r2SCAN+rVV10 run on Cs4Rb2BiSb (No. 187) finished: Sb NQCC (absolute value) = 6.85 MHz, frequency of the uppermost Sb NQR line = 2.06 MHz
DFT-r2SCAN run on Sc2VAl3 (No. 166) finished: V NQCC (absolute value) = 0.744 MHz, frequency of the uppermost V NQR line = 0.159 MHz, Al-site Vzz = -2.56 ×10²¹ V/m², η of the EFG at Al = 0.06, Al NQCC (absolute value) = 9.06 MHz, frequency of the uppermost Al NQR line = 2.72 MHz
DFT-r2SCAN run on CaZrIr4Si4 (P4/mmm) finished: Zr NQCC (absolute value) = 10.4 MHz, frequency of the uppermost Zr NQR line = 3.13 MHz
r2SCAN+rVV10 run on PaSeSBr (No. 156) finished: S NQCC (absolute value) = 1.53 MHz, frequency of the uppermost S NQR line = 0.765 MHz, Br-site Vzz = 14.2 ×10²¹ V/m², η of the EFG at Br = 0.00, Br NQCC (absolute value) = 106 MHz, frequency of the uppermost Br NQR line = 52.9 MHz
DFT-r2SCAN run on ScZn2Al (Ama2) finished: Al NQCC (absolute value) = 7.71 MHz, frequency of the uppermost Al NQR line = 2.29 MHz
DFT-r2SCAN run on LaCuPO (No. 129) finished: Cu NQCC (absolute value) = 1.60 MHz, frequency of the uppermost Cu NQR line = 0.798 MHz, P-site Vzz = 0.33 ×10²¹ V/m², η of the EFG at P = 0.00, O-site Vzz = 1.03 ×10²¹ V/m², η of the EFG at O = 0.00
DFT-r2SCAN run on BaMg2AgGe (No. 107) finished: Mg NQCC (absolute value) = 3.90 MHz, frequency of the uppermost Mg NQR line = 1.07 MHz, Ag-site Vzz = -7.99 ×10²¹ V/m², η of the EFG at Ag = 0.00, Ge-site Vzz = 7.21 ×10²¹ V/m², η of the EFG at Ge = 0.00
r2SCAN+U run on Mg30CrTiO32 (No. 123) finished: Ti NQCC (absolute value) = 34.6 MHz, frequency of the uppermost Ti NQR line = 7.41 MHz